KMo6S8 (R-3): theory against experiment

Band gap. Calculations give 0.00 eV with DFT-HSE06 and 0.00 eV with DFT-r2SCAN. In the lab it is 0 eV (Chevrel, a metal, no gap).

Lattice constant c. Calculations give 11.7 Å with DFT-r2SCAN. Experiment gives 11.57 Å (rhombohedral, hexagonal axes).

Lattice constant a. Calculations give 9.335 Å with DFT-r2SCAN. In the lab it is 9.24 Å (rhombohedral, hexagonal axes).